According to r2SCAN+D3(BJ), a neutral Se vacancy (site 3 of 3) in Zr2TiSe6 in P-3m1 (36-atom cell) has a calculated HOMO-LUMO energy gap ΔEHL of 0.000 eV.